Calculated properties

We ran r²SCAN on Ge2 Ir1 Mg2 Ni1 in Ibam and found that its zz component of the Mg electric-field-gradient tensor in its principal axis system is -1.47 ×10²¹ V/m², its asymmetry parameter η of the Mg EFG tensor is 0.09, its magnitude of the Mg quadrupole coupling constant is 7.10 MHz, its highest Mg NQR frequency is 2.13 MHz, its zz component of the Ni electric-field-gradient tensor in its principal axis system is -1.40 ×10²¹ V/m² and its asymmetry parameter η of the Ni EFG tensor is 0.86.